DFT results

1. sphalerite SeZn, substitutional Rh impurity at the Zn site: r2SCAN with HSE06 band edges (remark: a charge may not be stable) most positive stable charge state 2 e